Computed values

## Mg on Hf's site in a stack of amorphous HfO2 between TiN(001) electrodes, 2.4 Å from the electrode's outer plane at interface 1, at a site bonded to 1 N + 5 O, 8.6×10¹³ per cm²
PBEsol results
remark: one site in one model; not checked against measurements
defect formation energy with EF at the electrode Fermi level, relative to bulk hcp Mg and hcp Hf: 0.91 eV

## single Ga atom adsorbed on the bare (001) surface of W2N in the tetragonal β-Mo2N structure
rev-vdW-DF2 results
remark: the surface is metastable, as it has a lower form
d_min(adatom–N) at the saddle point of the lowest-energy hopping path: 2.29 Å
Δz from the clean surface's topmost atom, at the saddle point of the hop with the lowest activation energy: 1.85 Å
Bader charge at the transition state of the lowest-barrier hop: 0.11 e
absolute Hirshfeld spin moment of the adatom at the saddle point of the easiest hop: 0.00 Bohr magnetons

## V_As + F near the Al2O3/In0.5Ga0.5As(001) interface with cation termination, 2.0 Å deep in In0.5Ga0.5As, from interface 1 at its cation-terminated top (001) face bordering Al2O3
HSE06 results
remark: one site in one model
net spin polarization N↑ − N↓ in charge state -1: 1 Bohr magnetons
distance from the F atom to its nearest bonded neighbor, Ga, in the -1 charge state: 1.871 Å
q_IAO(F), charge state -1: -0.52 e
maximum Hirshfeld spin moment on a single atom (Ga), charge state -1: 0.30 Bohr magnetons

## the first transition state in the aqueous cleavage of the W-O bond of WO2(OH)-OWO2OH (a cluster model of WO3) by HF with H3O⁺, 3 further explicit waters, etchant at 1 mol/L, its parts already together, a path on which the metal first binds the new group; at this point: W-F forms and H transfer
B3LYP-D4/C-PCM results
imaginary frequency magnitude: 58 1/cm

## monoclinic Ga2O3, Zn–H defect pair (Zn_{Ga}–H_{i}), q = +1, S = 1/2, 4-fold coordinated Ga site with a mean O–Ga distance of 1.84 Å, approximate C1 symmetry
DD-PBE0 on HSE06 geometries results
combined contribution of all gallium atoms to the net spin magnetisation: -0.02 electrons
combined contribution of all hydrogen atoms to the net spin magnetisation: 0.00 electrons
combined contribution of all oxygen atoms to the net spin magnetisation: 1.02 electrons
combined contribution of all zinc atoms to the net spin magnetisation: 0.00 electrons

## the reaction cyclo[C(CH)CCCCH(O)]* → CHC(C)CH(O)CC* on Ir(100)
rev-vdW-DF2 results
remark: not checked against measurements
ΔE_rxn (species adsorbed separately): -0.21 eV

## initially unpassivated rhodium (111) surface with oxygen adsorbed to an areal density of 12.1 atoms/nm², in-plane supercell area: 0.75 nm2
r²SCAN+rVV10 results
remark: a rebuilt layer, which a real surface needn't reach; r2SCAN+rVV10's magnetism here may be an artefact; this method missed its lab check on level shifts
φ: 6.54 eV
change in work function from the unmodified surface: 1.30 eV

## regular Si-Si bond with 2 added H atoms near the SiO2/Si0.75Ge0.25(001) interface, Si0.75Ge0.25 strained to Si, 1.6 Å from interface 1 on the Si0.75Ge0.25 side
HSE06 results
remark: one site in one model; includes a wider rearrangement of the stack; its depth differs with its charge; not checked against measurements
binding energy (positive if bound) relative to 2 separate atoms of interstitial H 8.3 Å into the Si0.75Ge0.25 (Fermi level at the VBM of Si0.75Ge0.25): 1.97 eV
binding energy (positive if bound) relative to 2 separate atoms of interstitial H 8.3 Å into the Si0.75Ge0.25 (Fermi level at mid-gap of Si0.75Ge0.25): 2.88 eV
binding energy (positive if bound) relative to 2 separate atoms of interstitial H 8.3 Å into the Si0.75Ge0.25 (Fermi level at the CBM of Si0.75Ge0.25): 1.97 eV